First-principles data

hexagonal BaGaSbO in P63mc by HSE06 → calculated E_g 1.7 eV